DFT results

| formula | space group | theory | result |
|---|---|---|---|
| tetragonal Li4Mn2(CN2)N2 | I4/mmm, No. 139 | r2SCAN meta-GGA | cell volume per atom 11 Å3/atom |
| orthorhombic TlHgBr3 | Cmcm, No. 63 | HSE06 hybrid DFT | calculated band gap 2.5 eV |